At the GW (G0W0 from r2SCAN) level, Li₆Si₂O₇ (P-42₁m, tetragonal) (start: r²SCAN) shows a theoretical band gap of 8.43 eV. According to HSE06+D3, Al₂CTe (I-42d, tetragonal) has a theoretical band gap of 1.32 eV. According to DD-RSH-CAM with spin-orbit coupling, In₂TeS₄ (I4/m, tetragonal) has a theoretical band gap of 2.60 eV. According to r2SCAN, CaIrB (Pnma) has a theoretical band gap of 0.00 eV.